DFT results

Calculations on Zr₂CoNiBi₂ in #115 with r2SCAN (remark: doubtful) yield a ZrNiBi–ZrCoBi mixing energy (F-43m endmembers as reference) of -0.633 meV atom⁻¹.